Calculated properties

formula & symmetry & theory & reflectance at 589 nm [%] & refractive index n (λ = 589 nm) & Im(ñ) at 589 nm & refractive index n (λ = 193 nm) & Im(ñ) at 193 nm \\
\hline
orthorhombic SSn3 & Pmm2, no. 25 & rMS-RPBEl & 56.84 & 2.859 & 3.407 & 0.879 & 2.067 \\